| crystal | symmetry | system | method | result | experimental value |
|---|---|---|---|---|---|
| orthorhombic silver ferrite | Pna21, no. 33 | - | r2SCAN+U | maximum local magnetic moment 3.70 Bohr magnetons; net magnetization 0.00 T; min(E_non-FM) − E_FM -274 meV per magnetic atom | - |
| orthorhombic MnCoSi2 | Pmn21, no. 31 | - | PBE | maximum local magnetic moment 1.37 Bohr magnetons; net magnetization 0.00 T; magnitude of the spin polarization at the Fermi level 0.0 %; min(E_non-FM) − E_FM -3 meV per magnetic atom | - |
| monoclinic CaBeSiO4 | Cc, no. 9 | - | PBE | magnetic moment per atom 0.00 μ_B/atom | - |
| monoclinic RbBiW2O8 | C2/c, no. 15 | - | r2SCANh | heat of formation -2.16 eV atom⁻¹ | - |
| tetragonal Ca3Fe2O6 | I4/mmm, no. 139 | - | r2SCAN | magnetic moment per atom 0.00 μ_B/atom | - |
| trigonal V3BrCl5 | P31m, no. 157 | - | HSE06 | computed minimum direct band gap 4.12 eV | - |
| tetragonal calcium copper oxychloride | I4/mmm, no. 139 | element: Cu | PBEsol+U+V | mean linear-response U 10.16 eV; mean linear-response V (metal–ligand) 0.86 eV; d character of the VBM (PBEsol+U+V) 8 % | - |
| hexagonal Ti2CP | P63/mmc, no. 194 | - | r2SCAN | magnetic moment per atom 0.00 μ_B/atom | - |
| monoclinic K2CaZrSe4 | C2/m, no. 12 | - | HSE06 | computed minimum direct band gap 1.70 eV | - |
| MoO3 | P4/ncc | - | r2SCAN+U | computed energy band gap 1.10 eV | MoO3 (Pnma): band gap 2.9 eV |
| triclinic KWSbO6 | P-1, no. 2 | - | r2SCAN | ρ 5.92 g/cm³; signed distance to the hull of all other phases (positive above) 50 meV atom⁻¹; cohesive energy per atom 5.18 eV atom⁻¹ | KWSbO6 (pyrochlore-related, Fd-3m): density 5.4886 g/cm³ (powder, calculated from X-ray cell) |
| hexagonal rubidium phosphide | P63/mmc, no. 194 | - | LAK | magnetic moment per atom 0.00 μ_B/atom | - |